Calculated properties

r2SCAN meta-GGA run on LiScSb (space group F-43m) finished: site magnetic moment (max.) = 0.25 Bohr magnetons, saturation magnetic polarisation J_s = 0.00 T, magnitude of the spin polarisation of the Fermi-level density of states = 0.0 %, energy of the lowest non-ferromagnetic order relative to the ferromagnetic state = -4 meV per magnetic atom
r2SCAN meta-GGA run on CaN2Si (space group Pna21) finished: total magnetic moment per atom = 0.0 μB/atom
RPBE run on AsGaTh2 (space group R-3m), (10-14) facet finished: DFT-RPBE N2 dissociation barrier starting from the gas-phase molecule = 0.18 eV
r2SCAN meta-GGA run on Sr4MgRe2O12 (space group P-1) finished: cell volume per atom = 13 Å³/atom